Simulation summary

When SrLaCu2P2 [P-3m1] is calculated with DFT-LDA, the density of states within about 0.2 eV of the Fermi level is 0.359 states/eV per atom. When hexagonal YHg2 [P6/mmm, No. 191] is calculated with DFT (PBEsol), the density of states within about 0.2 eV of the Fermi level is 0.594 states/eV per atom and the mean Fermi velocity is 6.062 10⁵ m/s. We ran DFT (PBEsol) on Mn2FeSn [P4/mmm] and found that its density of states within about 0.2 eV of the Fermi level is 0.770 states/eV per atom, its mean Fermi velocity is 2.279 10⁵ m/s, its spin polarisation near the Fermi level is 1.62 %, its shear modulus (Hill average) is 88.39 GPa, its Young's modulus (Hill average) is 225.6 GPa and its elastic constant C11 is 231.8 GPa. We ran r2SCAN+SOC on tetragonal SrZrAu2 [P4/mmm, No. 123] and found that its density of states within about 0.2 eV of the Fermi level is 0.725 states/eV per atom and its mean Fermi velocity is 3.690 10⁵ m/s.